Simulation summary

| Formula | System | Method | Remark | Shortest Ru-H bond distance [Å] | Distance from Ru to its farthest bonded H neighbor [Å] | min. Ru-Ru bond distance [Å] | Longest Ru–Ru bond length [Å] | Ru(surface)-C(adsorbate) bond distance [Å] |
|---|---|---|---|---|---|---|---|---|
| Ru(0001), with a full layer of H in fcc hollows | surface Ru atom (bonded to 2 H and 9 Ru, and to C of the adsorbate; 0.1 Å above the adsorbate-free surface's top heavy atom; one of 3 alike) beside intact adsorbed CF, coverage 0.99 per nm² | r2SCAN+rVV10 | at best metastable, as a reacted form is lower; a bond of the surface opens | 1.83 | 1.85 | 2.63 | 2.75 | 2.00 |